Ti-Ta-Ru compound TiTaRu2 (P4/mmm, No. 123), (110) surface plane, 8.7 Å thick | rev-vdW-DF2 | WF 4.7 eV
TiCrN2 (P4/mmm), (110) surface, 8.3 Å film | DFT-PBEsol | WF 3.4 eV
titanium niobium aluminum carbide (TiNbAlC) (P-6m2, No. 187), (11-20) surface plane, 6.2 Å thick | DFT-PBE | WF 3.4 eV
ZrB12 (Fm-3m), (001) surface, 3.7 Å film | DFT-PBE | WF 5.9 eV